## Bi2AsS2 (space group C2/m), (010) surface, 6.1 Å film
DFT (LDA) results
theoretical band gap: 0.52 eV

## SrCuP (space group #187)
hybrid DFT (HSE06) results
theoretical band gap: 0.00 eV